| compound | space group | theory | atomic volume [A^3/atom] |
|---|---|---|---|
| Sc2CrH6 | Fm-3m, no. 225 | PET-OMat-S+D3(BJ) (machine-learned potential) | 7.5 |
| Cs2PdBi2 | Cmcm, no. 63 | DFT-PBEsol | 39.5 |